{"formula": "cubic CaSiO₃ perovskite", "sg": "Pm3̄m", "xc": "r2SCAN", "shear modulus [GPa]": 171, "elastic modulus [GPa]": 416}
{"formula": "Bi₂Ba", "sg": "P2₁/m", "xc": "r2SCAN+rVV10", "shear modulus [GPa]": 18, "elastic modulus [GPa]": 46}
{"formula": "CdMg₂O₃", "sg": "P3̄m1", "xc": "r2SCAN+rVV10", "shear modulus [GPa]": 93, "elastic modulus [GPa]": 233}
{"formula": "VKO₃", "sg": "Pbcm", "xc": "r2SCAN", "shear modulus [GPa]": 11, "elastic modulus [GPa]": 31}
{"formula": "Cu₃AsTe₄", "sg": "I4̄2m", "xc": "r2SCAN", "shear modulus [GPa]": 22, "elastic modulus [GPa]": 58}
{"formula": "Ba₅O₄", "sg": "I4/m", "xc": "r2SCAN", "shear modulus [GPa]": 28, "elastic modulus [GPa]": 72}
{"formula": "Ta2VIr", "sg": "Fm-3m", "xc": "r2SCAN", "shear modulus [GPa]": 100, "elastic modulus [GPa]": 265}
{"formula": "Bi₂Ba₃Se₆", "sg": "C2/m", "xc": "r2SCAN+rVV10", "shear modulus [GPa]": 20, "elastic modulus [GPa]": 53}
{"formula": "Pd₂Th₃Ge₄", "sg": "C2/m", "xc": "r2SCAN", "shear modulus [GPa]": 56, "elastic modulus [GPa]": 144}
{"formula": "Ta₂TiC₂", "sg": "C2/c", "xc": "r2SCAN", "shear modulus [GPa]": 105, "elastic modulus [GPa]": 275}
{"formula": "Ca2Ru2O7", "sg": "Fd-3m", "xc": "r2SCAN", "shear modulus [GPa]": 95, "elastic modulus [GPa]": 240}
{"formula": "Mg₂GeO₄", "sg": "Imma", "observed": "Mg2GeO4 (spinel, Fd-3m): shear modulus = 110 GPa (single crystal, 298 K)", "xc": "r2SCAN+rVV10", "shear modulus [GPa]": 101, "elastic modulus [GPa]": 251}
{"formula": "Pd₆Sr₂Sb", "sg": "C2/m", "xc": "r2SCAN+rVV10", "shear modulus [GPa]": 31, "elastic modulus [GPa]": 85}
{"formula": "InBa₄I₃", "sg": "P2/c", "xc": "r2SCAN+rVV10", "shear modulus [GPa]": 9, "elastic modulus [GPa]": 23}
{"formula": "RhLaSi₃", "sg": "I4mm", "xc": "r2SCAN", "shear modulus [GPa]": 66, "elastic modulus [GPa]": 168}
{"formula": "corundum-type Mg4Ta2O9", "sg": "P-3c1", "xc": "r2SCAN+rVV10", "shear modulus [GPa]": 87, "elastic modulus [GPa]": 223}